Calculated properties

B$_2$Hf, thin film exposing the (10$\bar{1}$1) face, t ≈ 15 Å, outermost Hf atoms replaced with Zr by N12 → vacuum work function 3.78 eV
Hf2WSi2 (P4/mbm), (100) surface, 13.2 Å film by r²SCAN+SOC → vacuum work function 4.12 eV
rhombohedral Ga$_3$Y (10$\bar{1}$1) (R$\bar{3}$m, no. 166), 10.4 Å thin film by PBEsol → vacuum work function 3.66 eV
Sc4Rh2Ga (R-3m), (0001) surface, 14.5 Å film by HISS → vacuum work function 2.74 eV
TiWP2 (P-3m1), (11-20) surface, 11.2 Å film by optB86b-vdW → vacuum work function 4.58 eV
B1 AmP (110), 10.0 Å thin film by PBEsol+SOC → vacuum work function 3.25 eV
tetragonal BaGa$_2$Ni$_2$ (100) (I4/mmm, no. 139), 8.3 Å thin film by r²SCAN+rVV10 → vacuum work function 3.30 eV
GeTe$_4$Y$_5$, thin film exposing the (001) face, approximately 9 Å thick by r2SCAN → vacuum work function 2.95 eV
tetragonal Cr$_2$Rh$_3$Zn (101) (P4/mmm, no. 123), 8.5 Å thin film by vdW-DF-C09 → vacuum work function 3.98 eV
Nb$_4$PtTa$_5$, thin film exposing the (110) face, approximately 9 Å thick, {110} in cubic notation, with hafnium replacing the outermost niobium by r2SCAN → vacuum work function 4.47 eV
Hf$_2$S$_3$TaTe$_3$, freestanding sheet by r2SCAN (remark: doubtful) → vacuum work function 4.68 eV
tetragonal Ga$_3$Re (100) (P4$_2$/mnm, no. 136), 6.5 Å thin film by BEEF-vdW → vacuum work function 4.42 eV
tetragonal Au$_4$RhSc$_5$ (110) (P4/mmm, no. 123), 9.4 Å thin film by MS0 → vacuum work function 3.70 eV
trigonal BaSr (10$\bar{1}$0) (P$\bar{3}$m1, no. 164), 3.7 Å thin film by PBEsol → vacuum work function 2.48 eV
tetragonal Ag$_3$MnS$_4$ (100) (I$\bar{4}$2m, no. 121), 8.4 Å thin film by r2SCAN → vacuum work function 5.84 eV
cubic AuInSb (110) (F$\bar{4}$3m, no. 216), 9.4 Å thin film by WC → vacuum work function 4.24 eV
trigonal Co$_2$Rh$_7$ (10$\bar{1}$0) (P$\bar{3}$1m, no. 162), 7.9 Å thin film by HSE06 (remark: not the ground state) → vacuum work function 4.26 eV
Sc5S6 (C2/m), (010) surface, 10.9 Å film by HSE06 → vacuum work function 3.20 eV
hexagonal Al$_3$IrNi$_2$Y$_3$ (10$\bar{1}$0) (P$\bar{6}$2m, no. 189), 6.0 Å thin film by r²SCAN+rVV10 → vacuum work function 2.95 eV
monoclinic AgZn$_4$ (110) (C2/m, no. 12), 10.5 Å thin film by HSE06 → vacuum work function 4.23 eV
orthorhombic AlAu$_2$ (010) (Cmc2$_1$, no. 36), 17.7 Å thin film by BEEF-vdW → vacuum work function 4.91 eV
Y2SiS (I41/amd), (101) surface, 10.1 Å film by r2SCAN → vacuum work function 4.05 eV
orthorhombic AuCa$_4$N$_2$Sn (010) (Amm2, no. 38), 8.7 Å thin film by r²SCAN+SOC → vacuum work function 3.03 eV
hexagonal Pt$_3$Sn (0001) (P6$_3$/mmc, no. 194), 6.9 Å thin film by PBEsol → vacuum work function 5.23 eV
trigonal HfOZr (11$\bar{2}$0) (P3m1, no. 156), 8.1 Å thin film by vdW-DF2 → vacuum work function 3.59 eV
tetragonal Cs$_2$F$_4$V (100) (I4/mmm, no. 139), 8.5 Å thin film by PBEsol (remark: not the ground state) → vacuum work function 1.07 eV
Sc4RuCu2Ga (R-3m), (10-10) surface, 5.3 Å film by HSE06 → vacuum work function 3.37 eV
rhombohedral AuBaPd$_2$ (11$\bar{2}$0) (R$\bar{3}$m, no. 166), 11.6 Å thin film by r²SCAN+SOC → vacuum work function 3.57 eV
tetragonal Ni$_6$SnTe$_2$ (100) (I4mm, no. 107), 3.7 Å thin film by optB88-vdW → vacuum work function 4.69 eV
BiHfSbZr, thin film exposing the (11$\bar{2}$0) face, t ≈ 10 Å, outermost Bi atoms replaced with Sn by r2SCAN → vacuum work function 4.03 eV
HgGaTeI, Cd substituting for Ga in a sheet, 1 in 9 by PBEsol (remark: doubtful) → vacuum work function 5.17 eV
orthorhombic Ge$_4$Ir (001) (Ccce, no. 68), 11.4 Å thin film by PBEsol → vacuum work function 4.48 eV